zinc telluride ZnTe, -1.2% equibiaxial strain in (001) | PET-MAD-S 1.6+D3(BJ) (machine-learned potential) | elastic strain energy: 1.646 meV/atom | average in-plane stress (tensile positive): -0.796 GPa
Al2BP3 [P3m1], -1.6% biaxial strain in the (0001) plane | PET-OMat-S (machine-learned potential) | elastic strain energy: 5.455 meV/atom | average in-plane stress (tensile positive): -3.128 GPa